Calculated properties

At the r2SCAN level, W₃MoSe₂Te₆ (P6̄m2, #187) shows a calculated widest gap near the Fermi level of 0.377 eV and a calculated gap between filled and empty levels of 0.377 eV. At the RS-DDH level, SrSnS₃ (R3̄, #148) shows a calculated widest gap near the Fermi level of 2.873 eV and a calculated gap between filled and empty levels of 2.873 eV. According to DD-PBE0+SOC, a substitutional P impurity at the N site (P_N) in ZnAl₂GeN₄ (I4̄2m, #121) (1 in 20) has a calculated widest gap near the Fermi level of 3.669 eV and a calculated gap between filled and empty levels of 3.669 eV. At the r2SCAN50 level, Cd substituting for Zn in Tl2ZnSnSe4 (I-42m) (1 in 4) shows a calculated widest gap near the Fermi level of 3.121 eV and a calculated gap between filled and empty levels of 3.121 eV. According to r2SCAN50, As substituting for C (2-fold site) in K3CuC4N4 (R3c) (1 in 8) (remark: doubtful: the run may have ended in a false, metastable or unconverged electronic or spin state) has a calculated widest gap near the Fermi level of 4.055 eV and a calculated gap between filled and empty levels of 0.000 eV. According to LDA, a neutral vacancy on the Pb sublattice (V_Pb) (site 1 of 4) in Pb₇SeTe₆ (P1̄, #2) (28-atom cell) has a calculated widest gap near the Fermi level of 0.787 eV and a calculated gap between filled and empty levels of 0.000 eV. At the PBE0 level, a neutral vacancy on the S sublattice (V_S) (site 2 of 4) in Ga₅Al₃Se₄S₄ (P3m1, #156) (48-atom cell) shows a calculated widest gap near the Fermi level of 1.731 eV and a calculated gap between filled and empty levels of 1.731 eV. According to DD-r2SCANH, Ge substituting for Sb in BaSb2B2O7 (R32) (1 in 8) (remark: doubtful) has a calculated widest gap near the Fermi level of 3.087 eV.